First-principles data

| Compound | Space group | Method | Remark | Result | observed |
|---|---|---|---|---|---|
| CsLu3O5 | Pmmm | HSE06 | - | calculated min. direct gap 5.49 eV | - |
| ReO3-type CaNbF$_{6}$ | - | r²SCAN | - | volume 19.0 Å³ per atom | - |
| Y$_{2}$FeC$_{4}$ | No. 72 | r²SCAN | - | volumetric mass density 5.19 g cm⁻³; energy above the convex hull of competing phases 6 meV per atom; cohesive energy (E$_{coh}$) 6.54 eV atom⁻¹; DOS(E$_{F}$) 0.07 per eV per atom | - |
| La$_{2}$MgAg$_{4}$In | No. 123 | r²SCAN | - | volumetric mass density 7.49 g cm⁻³; cohesive energy (E$_{coh}$) 3.25 eV atom⁻¹; DOS(E$_{F}$) 0.69 per eV per atom | - |
| SeO$_{2}$ (selenious anhydride) | No. 64 | r²SCAN | - | volumetric mass density 3.57 g cm⁻³; energy above the convex hull of competing phases 23 meV per atom; cohesive energy (E$_{coh}$) 3.42 eV atom⁻¹ | SeO2 (downeyite, P42/mbc): density = 4.161 g/cm³ (X-ray) |
| Ti$_{2}$Br$_{3}$F$_{3}$ | No. 38 | r²SCAN+rVV10 | the magnetic order is undecided | net magnetic moment μ 0.25 μB/atom | - |
| Au3In2Bi | P63mc | r²SCAN | - | net magnetic moment μ 0.00 μB/atom | - |
| TlBiF$_{4}$ | No. 4 | r²SCAN | - | net magnetic moment μ 0.00 μB/atom | - |
| SrHgF$_{4}$ | No. 141 | r²SCAN | - | net magnetic moment μ 0.00 μB/atom | - |
| Ca9Ag2Al7 | Pmmm | r²SCAN | - | volumetric mass density 2.30 g cm⁻³; cohesive energy (E$_{coh}$) 2.93 eV atom⁻¹; DOS(E$_{F}$) 0.574 per eV per atom | - |
| AgPbAuO$_{2}$ | No. 15 | r²SCAN+rVV10 | - | G-modulus 20 GPa; Young's modulus 53 GPa | - |
| double perovskite barium zinc tungstate | - | r²SCAN | - | high-frequency dielectric constant ε$_{∞}$ (r2SCAN) 4.54 | - |
| MnCo3B2 | Fmm2 | r²SCAN | - | volume 8.9 Å³ per atom | - |
| ordered Mg$_{0.5}$Zn$_{0.5}$Pt | No. 123 | r²SCAN | - | G-modulus 70 GPa; Young's modulus 184 GPa | - |
| chalcopyrite zinc silicon diarsenide | - | r²SCAN, on the structure from r²SCAN | - | r2SCAN electronic dielectric constant ε$_{∞}$ 11.02 | electronic permittivity = 10.475 (along c) |
| CdMoTeO6 | P-421m | r²SCAN+D4 | - | formation energy -1.68 eV atom⁻¹ | - |